{"formula": "bare Cu(100)", "case": "surface Cu atom (bonded to 8 Cu, and to Si of the adsorbate; level with the adsorbate-free surface's top heavy atom; one of 2 alike) beside the adsorbed product of the step SiH2Cl2 → SiH2Cl* + Cl*, coverage 0.99 per nm²", "xc": "PBEsol ΔSCF on r2SCAN+rVV10 geometries", "remark": "its lab check passed, but had no case like this; the product may have lower forms", "core-level Cu 2p3/2 binding energy (from the Fermi level, calibrated to one measured line) [eV]": 932.84, "core-level Cu 2p3/2 binding-energy shift (relative to the substrate's own line) [eV]": 0.03}